DFT results

## gas-phase ion-pair formation e⁻ + AlCl3(py) → AlCl3⁻ + pyridine⁺ + e⁻, py: pyridine
B2GP-PLYP-D3(BJ)//ωB97X-D3(BJ) results
remark: not checked against measurements
thermochemical threshold Eth(0 K): 9.61 eV

## gas-phase EI fragmentation pathway CH2ClBr + e⁻ → CH2Cl + Br⁺ + 2e⁻
PBE0-D3(BJ)//ωB97X-D3(BJ) results
thermochemical threshold Eth(0 K): 14.42 eV

## non-resonant production of the fragment ion pair Zn⁺ + SiH3O⁻ by electron impact on gaseous Zn(OSiH3)
PBE0-D3(BJ)//ωB97X-D3(BJ) results
remark: not checked against measurements
thermochemical threshold Eth(0 K): 8.24 eV

## gas-phase dissociative ionization e⁻ + SnH2(vinyl) → SnH2⁺ (as loosely held pieces) + C2H3 + 2 e⁻
r2SCAN-D4//ωB97X-D3(BJ) results
remark: not checked against measurements
thermochemical threshold Eth(0 K): 9.86 eV

## electron-impact ion-pair formation from gas-phase CH2FBr giving CHFBr⁺ and H⁻
CCSD(T)//ωB97X-D3(BJ) results
remark: not checked against measurements
thermochemical threshold Eth(0 K): 11.80 eV

## electron-impact ion-pair formation from gas-phase SiOF giving SiO⁺ and F⁻
r2SCAN-D4//ωB97X-D3(BJ) results
remark: not checked against measurements
thermochemical threshold Eth(0 K): 11.94 eV

## the gas-phase ion-pair formation e⁻ + SnHCl → SnH⁺ + Cl⁻ + e⁻
r2SCAN-D4//ωB97X-D3(BJ) results
remark: not checked against measurements
thermochemical threshold Eth(0 K): 7.78 eV

## the gas-phase dissociative electron attachment e⁻ + TiCl3(OEt) → TiCl3⁻ + OEt
r2SCAN-D4//ωB97X-D3(BJ) results
remark: not checked against measurements; a structure keeps a stray imaginary mode
thermochemical threshold Eth(0 K): 2.33 eV